Computed values

* L12 Pd3Fe, T/K = 300: r²SCAN cubic forces at classical thermal displacements percent of harmonic 18, four phonon percent of heat carrying phonons scattering 9, tunnelling percent of conductivity 5
* cadmium sulfide in R3m: r2SCAN+rVV10 vibrational free energy (50 K) 31 meV/atom, vibrational free energy (100 K) 25 meV/atom, vibrational free energy (200 K) 3 meV/atom, vibrational free energy (298 K) -30 meV/atom, vibrational free energy (600 K) -174 meV/atom, vibrational free energy (1000 K) -423 meV/atom
* Al4Sr in I4/mmm: r²SCAN phonon energy below which half of the resistivity at 77 K lies 12 meV
* GaLaBaO4 in P212121, T/K = 600: r²SCAN lattice thermal conductivity within one 100 nm grain (a) 1.2 W/(m K), lattice thermal conductivity within one 100 nm grain (b) 1.2 W/(m K), lattice thermal conductivity within one 100 nm grain (c) 1.2 W/(m K)
* MgCu4Sn in F-43m: r²SCAN rms displacement along one axis at 298 K (Mg) 0.100 Å, rms displacement along one axis at 298 K (Cu) 0.094 Å, rms displacement along one axis at 298 K (Sn) 0.087 Å
* beta-beryllium oxide: r²SCAN rms displacement at 298 K (Be, c) 0.062 Å, rms displacement at 298 K (Be, perpendicular to c) 0.066 Å, rms displacement at 298 K (O, c) 0.055 Å, rms displacement at 298 K (O, perpendicular to c) 0.059 Å
* La2AgP2O in C2/m, at 600 K: r²SCAN lattice thermal conductivity within one 100 nm grain (a) 0.77 W/(m K), lattice thermal conductivity within one 100 nm grain (b) 1.9 W/(m K), lattice thermal conductivity within one 100 nm grain (c) 0.96 W/(m K)
* Tl2GeS3 in P-1: r2SCAN+rVV10 (remark: without LO-TO splitting) top optical phonon 419 cm-1
* BaTi4O9 in Pmmn, at 300 K: r²SCAN median speed (heat carriers along the worst direction) 2.0 km/s, median lifetime (heat carriers along the worst direction) 1.7 ps
* Cs3Er2Br9 in R-3c: r2SCAN+rVV10 highest phonon frequency 210 cm-1, highest longitudinal phonon frequency at gamma 210 cm-1, mean phonon frequency 88 cm-1, Debye temperature of the mean phonon frequency 168 K, widest phonon gap 20 cm-1, zero point energy 16.3 meV/atom
* CrAgF5 in C2/m: HSE06 electronic permittivity 2.82, refractive index 1.68, birefringence 0.297, reflectance below the gap 0.064, electronic polarisability 8.91 Å³ per formula unit
* Pt3Co4 in I4/mmm: GGA-PBEsol electron phonon coupling lambda (carriers by spin, minority) 0.98, transport electron phonon coupling (carriers by spin, minority) 0.99
* TlNaO2 in R-3m, T/K = 300: r²SCAN lattice thermal conductivity (a) 6.6 W/(m K), lattice thermal conductivity (b) 6.6 W/(m K), lattice thermal conductivity (c) 3.9 W/(m K)
* wurtzite magnesium telluride, free carriers (electrons): r2SCAN with spin–orbit coupling highest power factor over relaxation time (with a coefficient of at least 100 microvolt per K, 300 K) 1.8 ×10¹⁰ W/(m K² s), highest power factor over relaxation time (with a coefficient of at least 100 microvolt per K, 600 K) 68 ×10¹⁰ W/(m K² s)
* TaTiN in P3m1: PBEsol with spin–orbit coupling plasma energy 3.0 eV, root mean square Fermi speed 0.41 ×10⁶ m/s, states of both spins at Fermi level 0.26 per eV per atom, electron phonon coupling lambda 0.20, transport electron phonon coupling 0.21, phonon energy below which half of the transport coupling lies 28 meV
* orthorhombic SnTi3: r²SCAN mean linear thermal expansion (100 K) 6.1 ppm/K, mean linear thermal expansion (200 K) 9.2 ppm/K, mean linear thermal expansion (300 K) 10.0 ppm/K, mean linear thermal expansion (400 K) 10.3 ppm/K, mean linear thermal expansion (500 K) 10.5 ppm/K, mean linear thermal expansion (700 K) 10.7 ppm/K